{"formula": "Mg₄NbPd₅", "sg": "P4/mmm", "case": "V_{Nb}[0], 40-atom cell, from the pure elements", "xc": "LDA", "remark": "doubtful: it includes the strain energy of another functional's geometry", "energy of formation [eV]": 2.35}
{"formula": "B₂Ni₅Y", "sg": "Immm", "case": "V_{B}[0], 32-atom cell, from the pure elements", "xc": "PBEsol", "energy of formation [eV]": 1.96}
{"formula": "MgZr₃", "sg": "Pmmn", "case": "V_{Mg}[0], 32-atom cell, Mg-rich", "xc": "SCAN", "remark": "doubtful: it includes the strain energy of another functional's geometry", "energy of formation [eV]": 2.66}
{"formula": "Al₃RhRu₂", "sg": "P4/mmm", "case": "V_{Al}[0] (next to 8 Ru), 24-atom cell, from the pure elements", "xc": "r2SCAN", "energy of formation [eV]": 4.89}
{"formula": "Cd₂Pb₄Se₅Te", "sg": "P-3m1", "case": "V_{Pb}[0] (site 2 of 2), 36-atom cell, from the pure elements", "xc": "PBEsol", "energy of formation [eV]": 1.86}
{"formula": "Y3Te2S2", "sg": "P-1", "case": "neutral Y vacancy (next to 4 S and 2 Te), 35-atom cell, from the pure elements", "xc": "PBEsol", "remark": "doubtful: it relaxed to a cell whose proportions differ from the given one's by over 8%", "energy of formation [eV]": 3.04}
{"formula": "C₂Ge₂Si₃Sn", "sg": "Fmm2", "case": "Liᵢ[0], 32-atom cell, from the pure elements", "xc": "PBEsol", "energy of formation [eV]": -0.24}
{"formula": "Al₄B₃GaN₈", "sg": "Cm", "case": "V_{Al}[0] (site 3 of 4), 48-atom cell, from the pure elements", "xc": "r2SCAN", "energy of formation [eV]": 8.60}
{"formula": "Sc4IrNi2", "sg": "R-3m", "case": "neutral Sc vacancy (7-fold site), 28-atom cell, from the pure elements", "xc": "HSE06", "remark": "doubtful: it includes the strain energy of another functional's geometry", "energy of formation [eV]": 3.38}
{"formula": "Hf₂IrTa", "sg": "P4/mmm", "case": "Ta_{Ir}[0], 32-atom cell, from the pure elements", "xc": "PBEsol", "energy of formation [eV]": 2.47}
{"formula": "Cs₂PdSeTe", "sg": "Imm2", "case": "Csᵢ[0], 35-atom cell, from the pure elements", "xc": "r2SCAN+D3(BJ)-ATM", "energy of formation [eV]": 1.20}
{"formula": "La2Ru3Co", "sg": "R-3m", "case": "neutral Ru-on-La antisite, 24-atom cell, from the pure elements", "xc": "PET-OMat-S (machine-learned potential)", "energy of formation [eV]": 2.46}